aqueous equilibrium [Ag(H2O)5]⁺ + C10H12N2O8⁴⁻ ⇌ [Ag(C10H12N2O8)(H2O)]³⁻ + 4 H2O, ligand, in any protonation state: ethylenediaminetetraacetate / LC-ωPBE-D3(BJ)/SMD//B3LYP-D4 with no outer waters (remark: the same calculation in ωB97M-V/SMD missed its lab check; the method's mean absolute error on like measurements is 10.4 log units; a structure keeps a stray imaginary mode) / log10 of the binding constant at 25 °C 22.9
amorphous In-Zn oxide (In:Zn = 2:1), O atom (of a hydroxyl; neighbours In at 2.19 Å (which has 6 O), In at 2.22 Å (6 O), In at 2.25 Å (6 O); H at 1.012 Å; 1.01 Å from the defect) at interstitial H (charge +1; as a hydroxyl; nearest metals In at 2.6 Å, In at 2.7 Å, In at 2.8 Å, In at 2.9 Å and In at 3.0 Å), 1 eV broadening, energy scale calibrated to ZnO's measured peak / r2SCAN with half a core hole (remark: such values missed their lab check; a learned potential made the glass) / onset of the O K-edge absorption (where the cross-section reaches 0.25 Mb) 533.19 eV / centroid of the O K-edge absorption (over 528 to 548 eV) 540.19 eV / peak energy of the O K-edge absorption (1st of 2 peaks) 535.3 eV / peak energy of the O K-edge absorption (2nd of 2 peaks) 541.9 eV
amorphous Ga-Zn mixed oxide with a molar Ga-to-Zn ratio of 1:1, O atom (bonded to 2 Ga and 1 Zn at 1.81 to 1.93 Å), no defects, quench #8 / DFT (r2SCAN) (remark: such values missed their lab check; a learned potential made the glass) / quadrupole coupling C_Q of ¹⁷O 5.86 MHz / field-gradient asymmetry η 0.23
otherwise H-covered Ge(001)-2×1, reaction Si3H8(g) → Si2H5* + SiH3* (dissociative adsorption; Si2H5 goes to the Ge atom and SiH3 to the Sn atom) at the two atoms of one dimer (bare Ge and bare Sn), 2.56 nm² cell / HSE06-D3(BJ)//r2SCAN+rVV10 with a ωB97M-V cluster correction (remark: r2SCAN+rVV10 missed its lab check on barriers; one fragment hasn't reached its own site) / activation barrier (from the adsorbed state) 0.34 eV / transition-state energy (relative to the separated reactants) -0.38 eV / overall barrier (largest rise from any state to a later one) 0.34 eV